First-principles data

Compound & Space group & Theory & Magnetization M [Bohr magnetons per atom] \\
\hline
CaNiAs & I4$_1$md, No. 109 & r2SCAN+rVV10 & 0.00 \\